According to r²SCAN, Be₂SrN₂ in I4/mcm, no. 140 has a root-mean-square displacement of strontium along the c axis at 298 K of 0.078 Å, a 298 K rms displacement ⟨u_⊥c²⟩^(1/2) of strontium atoms of 0.076 Å, a root-mean-square displacement of beryllium along the c axis at 298 K of 0.089 Å, a 298 K rms displacement ⟨u_⊥c²⟩^(1/2) of beryllium atoms of 0.066 Å, a root-mean-square displacement of nitrogen along the c axis at 298 K of 0.109 Å and a 298 K rms displacement ⟨u_⊥c²⟩^(1/2) of nitrogen atoms of 0.062 Å.
At the r2SCAN + spin-orbit coupling level, n-type carriers in beta′-molybdenum(VI) oxide shows a Seebeck coefficient at 900 K and a carrier concentration of 1e+18 cm⁻³ of -696 μV/K, a Seebeck coefficient at 900 K and a carrier concentration of 1e+19 cm⁻³ of -497 μV/K, a Seebeck coefficient at 900 K and a carrier concentration of 1e+20 cm⁻³ of -300 μV/K and a Seebeck coefficient at 900 K and a carrier concentration of 1e+21 cm⁻³ of -120 μV/K.
According to r²SCAN, WAl₂Sr₃O₉ in P3̄m1, no. 164 (at 300 kelvin) has a third-order anharmonic force in classically sampled thermal configurations as a percent of the harmonic force of 12, a percentage contribution of four-phonon processes to the scattering of heat-carrying phonons of 7 and a coherence contribution to lattice thermal conductivity in percent of 10.
At the r2SCAN+rVV10 level, Ga₂Se₅ in C2/m, no. 12 shows an axial strain εa (%) at a volume strain of 1% of 0.55, a percentage b-axis strain at 1% volumetric strain of 0.09 and a percent change in lattice parameter c per 1% change in volume of 0.52.